Simulation summary

Formula & Space group & Case & Theory & Remark & Result \\
\hline
Ti5VRh6 & Immm & (001) surface, 12.1 Å film & HSE06 & - & WF 4.3 eV \\
chalcopyrite AgAlSe2 & I-42d & Pd substituting for Ag, 1 in 10 & PBEsol & - & M$_{tot}$ per cell 1 μB; largest single-site spin moment (m$_{max}$) 0.448 μB \\
MoSi2-type Ti2Pd & I4/mmm & Re substituting for Ti, 1 in 18 & HSEsol & - & density of states within about 0.4 eV of the Fermi energy 0.502 states/eV per atom \\
monoclinic Ba-Cu-Zn compound Ba$_2$Cu$_4$Zn$_5$ & C2/m & (100) facet, 5.1 Å thick layer & rev-vdW-DF2 & doubtful: it includes the strain energy of another functional's geometry & surface energy 0.8 J/m^2 \\
monoclinic strontium indium niobium oxide (Sr$_2$InNbO$_6$) & P2$_1$/c & (010) facet, 8.6 Å thick layer & HSE06 & - & ⟨d$_{NN}$⟩ 2.050 Å; film thickness (nucleus to nucleus) 7.781 Å; min. internuclear distance 1.830 Å \\
monoclinic InGa$_3$P$_2$As$_2$ & Cm & - & r²SCAN & - & formation energy per atom -0.4 eV atom⁻¹ \\
monoclinic yttrium chromium manganese oxide (Y$_2$CrMnO$_6$) & P2$_1$/c & (010) facet, 5.6 Å thick layer & HSEsol & not the ground state & magnetic moment per atom 0.7 μB per atom \\
K2NaAlP2 & Ibam & Sr substituting for K, 1 in 8 & PBEsol & doubtful: the moment doesn't fit the electron count, so bands are partly filled on this k-mesh & M$_{tot}$ per cell 0.777 μB; largest single-site spin moment (m$_{max}$) 0.064 μB \\